{"formula": "alpha-Al2O3", "sg": "R-3c", "case": "interstitial Ti", "xc": "DD-RSH-CAM", "remark": "a lower state may be missing; the guest may have taken a host atom's site; less sure for a partly filled d or f shell; the host's gap may be too wide; this method missed its lab check", "transition level above valence band (+4/+3) [eV]": 3.68, "transition level below conduction band (+4/+3) [eV]": 6.30, "transition level above valence band (+3/+2) [eV]": 6.54, "transition level below conduction band (+3/+2) [eV]": 3.44}
{"formula": "Cr_W with an adjacent Se vacancy in freestanding single-layer 2H-WSe2", "xc": "r²SCAN+rVV10 + spin-orbit coupling", "remark": "such values missed their lab check", "transition level above valence band (0/-1) [eV]": 0.56, "transition level below conduction band (0/-1) [eV]": 0.85, "transition level relative to the vacuum level (0/-1) [eV]": -4.53, "transition level above valence band (-1/-2) [eV]": 2.05, "transition level below conduction band (-1/-2) [eV]": -0.64, "transition level relative to the vacuum level (-1/-2) [eV]": -3.04}
{"formula": "wurtzite GaN", "sg": "P6_3mc, #186", "case": "fluorine–magnesium defect pair (F_i–Mg_Ga), most stable geometry for each charge state", "xc": "DFT (r2SCAN)", "remark": "not checked against measurements", "transition level above valence band (0/-1) [eV]": 0.51, "pressure coefficient of the transition level's height above the valence band (0/-1) [meV/GPa]": -2, "pressure coefficient of the transition level's depth below the conduction band (0/-1) [meV/GPa]": 38}
{"formula": "Br on S's site in free-standing monolayer 2H-MoS2", "xc": "dielectric-dependent range-separated hybrid r²SCAN", "remark": "such values missed their lab check", "transition level above valence band (+1/0) [eV]": 1.64, "transition level below conduction band (+1/0) [eV]": 1.12, "transition level relative to the vacuum level (+1/0) [eV]": -5.02, "transition level above valence band (0/-1) [eV]": 2.55, "transition level below conduction band (0/-1) [eV]": 0.20, "transition level relative to the vacuum level (0/-1) [eV]": -4.11}
{"formula": "Si2CN4", "sg": "Aea2, #41", "case": "interstitial boron", "xc": "G0W0@r²SCAN + r²SCAN relaxation energies", "remark": "a lower state may be missing; the host's gap may be too narrow; not converged with the cell's size; not checked against measurements", "transition level above valence band (+1/0) [eV]": 3.53, "transition level above valence band (0/-1) [eV]": 3.96, "transition level above valence band (-1/-2) [eV]": 4.83}
{"formula": "4H-SiC", "case": "interstitial tantalum, net magnetization 1 μB (q = +2), 0 μB (q = +1)", "xc": "DD-r²SCAN", "transition level above valence band (+2/+1) [eV]": 1.80, "transition level below conduction band (+2/+1) [eV]": 1.70}
{"formula": "cubic Y2O3", "sg": "Ia-3, #206", "case": "beryllium dopant on an yttrium site, substitutional site 8a, coordination number 6 with O ligands, mean bond length at the site 2.28 Å", "xc": "r²SCAN with HSE06 band edges + a polaron self-interaction correction", "remark": "the host's gap may be too narrow; the carriers probably lie mostly on the host's atoms; this method missed its lab check", "transition level above valence band (0/-1) [eV]": 1.53, "transition level below conduction band (0/-1) [eV]": 4.12}
{"formula": "polar orthorhombic ZrO2", "case": "interstitial aluminum", "xc": "G0W0@r²SCAN + r²SCAN relaxation energies", "remark": "a lower state may be missing; a charge may not be stable; the host's gap may be too narrow; the carriers probably lie mostly on the host's atoms; not converged with the cell's size; not checked against measurements", "transition level above valence band (+1/0) [eV]": 4.94, "transition level above valence band (0/-1) [eV]": 4.75}
{"formula": "m-HfO2", "case": "tantalum dopant on a hafnium site, net magnetization 0 μB (q = +1), 1 μB (q = 0)", "xc": "hybrid DFT (HSE06)", "transition level above valence band (+1/0) [eV]": 4.58, "transition level below conduction band (+1/0) [eV]": 1.14}
{"formula": "tungstenite (WS2)", "sg": "P6_3/mmc, #194", "case": "interstitial manganese", "xc": "DD-RSH-CAM", "remark": "a lower state may be missing; less sure for a partly filled d or f shell; this method missed its lab check", "transition level above valence band (+2/+1) [eV]": 1.04, "transition level below conduction band (+2/+1) [eV]": 0.58}
{"formula": "ordered In0.75Al0.25As", "sg": "P-43m, #215", "case": "interstitial carbon, chemically ordered alloy", "xc": "DD-RSH-CAM", "remark": "a lower state may be missing; spin-orbit coupling matters here, and is left out; this method missed its lab check", "transition level above valence band (+1/0) [eV]": 0.82, "transition level below conduction band (+1/0) [eV]": 0.34}
{"formula": "zinc-blende Si0.5Ge0.5", "sg": "F-43m, #216", "case": "vacancy–carbon defect pair (V_Si–C_Si), ordered alloy, total magnetic moment 0 μB for q = 0 and 1 μB for q = -1", "xc": "DFT (r2SCAN)", "remark": "the same atoms are lower as another defect; the spin is unsure; this method missed its lab check", "transition level above valence band (0/-1) [eV]": 0.27, "transition level below conduction band (0/-1) [eV]": 0.51}
{"formula": "periclase (MgO)", "case": "interstitial copper", "xc": "r²SCAN with HSE06 band edges", "remark": "a lower state may be missing; less sure for a partly filled d or f shell; the host's gap may be too narrow", "transition level above valence band (+2/+1) [eV]": 1.18, "transition level below conduction band (+2/+1) [eV]": 5.36}
{"formula": "quartz (SiO2)", "sg": "P3_221, #154", "case": "interstitial gold", "xc": "DD-RSH-CAM", "remark": "a lower state may be missing; spin-orbit coupling matters here, and is left out; less sure for a partly filled d or f shell; the host's gap may be too wide; this method missed its lab check", "transition level above valence band (+1/-1) [eV]": 7.39, "transition level below conduction band (+1/-1) [eV]": 3.53}
{"formula": "extra Mo atom in organosilicate glass (SiCOH) with CH2 as a quarter of its bridges", "case": "mean of per-cell minimum-energy sites", "xc": "DFT (r2SCAN)", "remark": "not checked against measurements; the glass is a bond-switching model", "transition level above valence band (+2/+1) [eV]": 1.16, "transition level above valence band (+1/0) [eV]": 2.82}
{"formula": "an adatom of Hf on free-standing monolayer 2H-MoSe2", "xc": "hybrid DFT (HSE06)", "remark": "the same atoms are lower as another defect; such values missed their lab check", "transition level above valence band (+1/0) [eV]": 1.11, "transition level below conduction band (+1/0) [eV]": 0.87, "transition level relative to the vacuum level (+1/0) [eV]": -4.61, "transition level above valence band (0/-1) [eV]": 1.85, "transition level below conduction band (0/-1) [eV]": 0.13, "transition level relative to the vacuum level (0/-1) [eV]": -3.88}